Within r2SCAN+rVV10, Pca21 CoAsS(120) on I-42d CuInS2(101) is found to have a W_sep of 0.915 J m⁻², a shortest nearest-neighbour distance across the interface of 2.25 angstrom and an interface dipole Δ of -0.438 eV.

Within r2SCAN+rVV10 with HSE06 band edges, a cubic CdS(110)/Y3Al5O12(110) stack is found to have a VBO (CdS − Y3Al5O12) of 1.78 eV and a CBO (CdS − Y3Al5O12) of -2.35 eV.

P4/mbm Hf3Ge2(110) on Pm-3m Pd3Sn(111) was studied in r2SCAN+rVV10, where its W_sep equals 3.48 J m⁻², its shortest nearest-neighbour distance across the interface equals 2.37 angstrom and its contact potential difference equals -0.275 eV.

Within r2SCAN+rVV10, Al(110) on InGaO3(11-20) is found to have a shortest nearest-neighbour distance across the interface of 1.78 angstrom and an interface dipole Δ of 0.559 eV.

Within r2SCAN+rVV10 with HSE06 band edges, F-43m ZnTe(100) on Fm-3m PrN(100), fit 2 (remark: 4f levels left out) is found to have a VBO (ZnTe − PrN) of 0.281 eV and a CBO (ZnTe − PrN) of 1.90 eV.

As(0001) on YGe3(010) was studied in r2SCAN+rVV10, where its W_sep equals 1.53 J m⁻², its shortest nearest-neighbour distance across the interface equals 2.86 angstrom and its contact potential difference equals 1.92 eV.

Within r2SCAN+rVV10, I41md TaAs(101) on Ibam SiSe2(010) (remark: this method failed a lab check: work of separation) is found to have a W_sep of 0.496 J m⁻².

Fm-3m LiBr(100) on P42/mnm SnO2(100), fit 2 was studied in r2SCAN+rVV10 with HSE06 band edges, where its VBO (LiBr − SnO2) equals 1.73 eV and its CBO (LiBr − SnO2) equals 5.02 eV.